First-principles data

GFN1-xTB (tight binding) predicts that Ga5AlP2As4 in R3, no. 146 (+2.4% uniaxial strain along [1-100]) has an elastic strain energy of 3.381 meV atom⁻¹ and a uniaxial stress (+ tensile, − compressive) of 1.943 GPa.

DFT (PBEsol) gives Sn2PbSi in P-6m2, no. 187 (-3% uniaxial strain along [0001]) an elastic strain energy of 6.802 meV atom⁻¹ and a uniaxial stress (+ tensile, − compressive) of -2.361 GPa.

PET-OMAD-S+D3(BJ) (machine-learned potential) predicts that ordered ZnSe0.8Te0.2 in I-4m2, no. 119 (+2% biaxial strain in the (100) plane, other dimensions held) has an elastic strain energy of 8.162 meV atom⁻¹ and an average in-plane stress (σxx + σyy)/2 (tensile > 0) of 2.756 GPa.

GFN1-xTB (tight binding) predicts that hcp Ru in P6_3/mmc, no. 194 (+3% uniaxial strain along [0001]) has an elastic strain energy of 16.08 meV atom⁻¹ and a uniaxial stress (+ tensile, − compressive) of 11.19 GPa.

PET-OMat-S (machine-learned potential) gives HfTi2V6Mn3 in Immm, no. 71 (-1.2% biaxial strain in the (001) plane) an elastic strain energy of 3.775 meV atom⁻¹ and an average in-plane stress (σxx + σyy)/2 (tensile > 0) of -3.716 GPa.

rVV10 predicts that hexagonal La2O3 (+2.4% biaxial strain in the (10-10) plane, other dimensions held) has an elastic strain energy of 13.97 meV atom⁻¹ and an average in-plane stress (σxx + σyy)/2 (tensile > 0) of 5.328 GPa.

r2SCAN+rVV10 gives FrCs4HBr4 in I4/m, no. 87 (+1.5% uniaxial strain along [100]) an elastic strain energy of 0.521 meV atom⁻¹ and a uniaxial stress (+ tensile, − compressive) of 0.257 GPa.

MEAM (force field) gives rock-salt TiC (+1.5% uniaxial strain along [110]) an elastic strain energy of 2.606 meV atom⁻¹ and a uniaxial stress (+ tensile, − compressive) of 5.081 GPa.

PET-MAD-S 1.6+D3(BJ) (machine-learned potential) gives ordered Ga0.875Al0.125S in P3m1, no. 156 (-1% uniaxial strain along [11-20]) an elastic strain energy of 0.694 meV atom⁻¹ and a uniaxial stress (+ tensile, − compressive) of -1.087 GPa.

PET-OMat-S (machine-learned potential) gives zinc-blende GaN in F-43m (+0.75% uniaxial strain along [111]) an elastic strain energy of 0.614 meV atom⁻¹ and a uniaxial stress (+ tensile, − compressive) of 2.383 GPa.

r2SCAN meta-GGA predicts that Cu4TiTe4 in I-42m, no. 121 (+1.5% uniaxial strain along [110], other dimensions held) has an elastic strain energy of 1.622 meV atom⁻¹ and a uniaxial stress (+ tensile, − compressive) of 1.433 GPa.

rVV10 gives LaIBr2 in Cmc21 (+1% uniaxial strain along [100]) an elastic strain energy of 0.478 meV atom⁻¹ and a uniaxial stress (+ tensile, − compressive) of 0.439 GPa.

r2SCAN meta-GGA gives BAlAs2 in Pmm2, no. 25 (-3% biaxial strain in the (001) plane) an elastic strain energy of 19.95 meV atom⁻¹ and an average in-plane stress (σxx + σyy)/2 (tensile > 0) of -6.173 GPa.

WC gives LiAuH2 in R-3m, no. 166 (-1.5% uniaxial strain along [0001]) an elastic strain energy of 0.738 meV atom⁻¹ and a uniaxial stress (+ tensile, − compressive) of -1.381 GPa.

rVV10 gives SeTe2 in P1 (+0.5% biaxial strain in the (001) plane) an elastic strain energy of 0.372 meV atom⁻¹ and an average in-plane stress (σxx + σyy)/2 (tensile > 0) of 0.375 GPa.

DFT (PBEsol) predicts that rhombohedral LaAlO3 (+0.75% shear strain between [1-100] and [11-20]) (remark: doubtful: the cell may not be fully relaxed) has an elastic strain energy of 0.172 meV atom⁻¹ and a shear stress τ of 0.807 GPa.